## thallous arsenate in P6_3, free carriers (electrons)
r2SCAN + SOC results
thermopower S with 1e+18 carriers/cm³ at 300 K: -430 μV/K
thermopower S with 1e+19 carriers/cm³ at 300 K: -253 μV/K
thermopower S with 1e+20 carriers/cm³ at 300 K: -167 μV/K
thermopower S with 1e+21 carriers/cm³ at 300 K: -66 μV/K

## InSbTe3 in P2_1/m
r2SCAN + SOC results
remark: The undoped crystal's own electrons and holes change the coefficient by 10 μV/K or more up to 10²⁰ per cm³ at 300 K, up to 10²¹ at 600 K and up to 10²¹ at 900 K, and the second set's often at heavier doping and lower temperature too. Those values, of which some even have their sign reversed, hang on the overlap, and on giving electrons and holes the same relaxation time. r2SCAN can close a real gap. HSE06 gives these bands no gap
relaxation-time-normalized electrical conductivity of the undoped crystal at 300 K: 12 ×10¹⁸ per Ω m s
relaxation-time-normalized electrical conductivity of the undoped crystal at 600 K: 18 ×10¹⁸ per Ω m s
relaxation-time-normalized electrical conductivity of the undoped crystal at 900 K: 27 ×10¹⁸ per Ω m s

## rock-salt potassium fluoride
r2SCAN results
K-projected mean phonon frequency: 140 1/cm
F-projected mean phonon frequency: 192 1/cm

## As3Ga4Sb in P-43m
r2SCAN results
Fröhlich-model mass m* of valence-band holes: 0.32 m0
Frohlich mass (electron): 0.041 m0

## CuGeSe7Y3 in P6_3, at T = 300 K
r2SCAN results
force from third-order IFCs as % of that from second-order IFCs at classical thermal displacements: 18
percentage share of four-phonon interactions in the scattering of heat-conducting phonons: 9
100 × κC/(κP + κC): 18

## CuO6PdTe in C2/c, at T = 600 K
r2SCAN results
a-axis lattice thermal conductivity of a single 100 nm grain: 4.5 W/m-K
lattice thermal conductivity κL of an individual 100 nm crystallite along the b axis: 4.8 W/m-K
intragrain lattice thermal conductivity along c for a grain size of 100 nm: 2.4 W/m-K

## inverse perovskite Ca3OSn, at T = 600 K
r2SCAN results
median mean free path of heat-carrying phonons: 5.7 nm
median velocity of the phonons responsible for heat conduction: 2.7 km s⁻¹
median phonon scattering time for heat-carrying modes: 2.9 ps

## FeAl3 in P42/mnm, holes
HSE06 + SOC results
thermopower S with 1e+18 carriers/cm³ at 300 K: 478 μV/K
thermopower S with 1e+19 carriers/cm³ at 300 K: 282 μV/K
thermopower S with 1e+20 carriers/cm³ at 300 K: 108 μV/K
thermopower S with 1e+21 carriers/cm³ at 300 K: 28 μV/K